Within r2SCAN meta-GGA, neutral Al_{Ga} (site 2 of 3) in Al1 As7 Ga3 In3 in P1, no. 1 (28-atom cell, chemical potentials of the pure elements) is found to have a formation energy of -0.36 eV.

Within HSE06 hybrid DFT, a neutral Co-on-Mn antisite in MnCo4In in F-43m (24-atom cell, from the pure elements) (remark: doubtful: it includes the strain energy of another functional's geometry) is found to have a formation energy of 0.82 eV.

A neutral O vacancy in SnGeSiO6 in P312 (27-atom cell, from the pure elements) was studied in DFT-LDA (remark: doubtful: it includes the strain energy of another functional's geometry), where its formation energy equals 5.13 eV.

A neutral Sb vacancy (site 4 of 8) in GaAl7Sb8 in Cm (32-atom cell, from the pure elements) was studied in DFT (PBEsol) (remark: doubtful: it relaxed to a cell whose proportions differ from the given one's by over 8%), where its formation energy equals 3.01 eV.

Neutral N_{i} in Al2 Mg6 Sr1 in P4/mmm, no. 123 (72-atom cell, chemical potentials of the pure elements) was studied in r2SCAN meta-GGA, where its formation energy equals -1.12 eV.

Within BLYP, a neutral P-on-Cr antisite in CrPd5P in P4/mmm (28-atom cell, from the pure elements) (remark: doubtful: it includes the strain energy of another functional's geometry) is found to have a formation energy of 0.43 eV.

Within PBEsol+D3, neutral Va_{F} in F1 Li1 in I4/mmm, no. 139 (in-plane strain: -1.6% biaxial, plane: (001), cell size: 32 atoms, μ_F at the F-rich limit) is found to have a formation energy of 7.44 eV.

Within r2SCAN meta-GGA, neutral N_{C} (site 1 of 2) in C1 N1 Ti2 in P-1, no. 2 (24-atom cell, chemical potentials of the pure elements) is found to have a formation energy of -1.75 eV.

Neutral Va_{Cu} (10-fold site) in Al8 Co3 Cu3 in P-1, no. 2 (28-atom cell, chemical potentials of the pure elements) was studied in DFT-LDA (remark: doubtful: it includes the strain energy of another functional's geometry), where its formation energy equals 1.15 eV.

Within TM, neutral N_{i} in C4 Ta1 Ti7 in R3m, no. 160 (24-atom cell, chemical potentials of the pure elements) (remark: doubtful: it includes the strain energy of another functional's geometry) is found to have a formation energy of -4.07 eV.

Within PET-OMat-S (machine-learned potential), a neutral Mg vacancy in Mg2Pt6B in Fm-3m (36-atom cell, from the pure elements) is found to have a formation energy of 3.35 eV.

A neutral Zr vacancy in ScZrTiAl in P4/nmm (32-atom cell, from the pure elements) was studied in r2SCAN+SOC, where its formation energy equals 2.72 eV.